Calculated properties

Q: What does PBEsol ΔSCF on r2SCAN+rVV10 geometries give for a Cl atom (in Cl3Si; bonded to Si; one of 3 alike) of reacted SiCl4 (split into Cl3Si (on O) and CH3Cl (with CH3 from the slab, with no bond to the surface)) on α-cristobalite SiO₂(101) slab carrying 4.9 OCH₃ per nm² of surface (surface coverage 0.61 nm⁻²) (remark: its lab check passed, but had no case like this; other products may be lower)?
A: The Cl 2p3/2 core ionization energy (relative to the vacuum level of the surface with no adsorbate, calibrated using one experimental peak) is 205.27 eV.

Q: What does r2SCAN ΔSCF on r2SCAN+rVV10 geometries give for a Cl atom (bonded to Nb; accepting an H bond from O; one of 5 alike) of intact adsorbed NbCl5 on hydroxylated α-Al₂O₃ (0001) facet with bridge-bonded OH at a surface concentration of 15.3/nm² (surface coverage 0.73 nm⁻²) (remark: its lab check passed, but had no case like this; a bond of the surface opens)?
A: The Cl 2p3/2 core ionization energy (relative to the vacuum level of the surface with no adsorbate, calibrated using one experimental peak) is 203.10 eV.

Task: estimate the RPBE ΔSCF on r2SCAN+rVV10 geometries result for a Cl atom (bonded to Si) of intact adsorbed SiMe2Cl2 on Ir(111), with a quarter layer of O in fcc hollows (2×2) (coverage 0.98 per nm²) (remark: its lab check passed, but had no case like this; at best metastable, as a reacted form is lower; the hole is probably overscreened in this small cell).
Answer: E_B(Cl 2p3/2) (E_F = 0, calibrated to one experimental line) 199.82 eV

Q: What does r2SCAN ΔSCF on r2SCAN+rVV10 geometries give for a Cl atom (bonded to Ti of the surface; one of 2 alike) of intact adsorbed SOCl2 on bare TiN(100) (coverage 0.86 per nm²) (remark: its lab check passed, but had no case like this; partly dissociated, with a bond stretched by over 18%; at best metastable, as a reacted form is lower)?
A: The E_B(Cl 2p3/2) (E_F = 0, calibrated to one experimental line) is 198.25 eV.

Q: What does PBEsol ΔSCF on r2SCAN+rVV10 geometries give for a Cl atom (bonded to Si, and to Hf of the surface; accepting an H bond from O) of intact adsorbed SiMe3Cl on hydroxylated m-HfO₂(1̄11) termination (per nm²: 2.3 terminal OH, 2.3 μ-OH, 2.3 H₂O) (surface coverage 0.76 nm⁻²) (remark: its lab check passed, but had no case like this)?
A: The Cl 2p3/2 core ionization energy (relative to the vacuum level of the surface with no adsorbate, calibrated using one experimental peak) is 204.93 eV.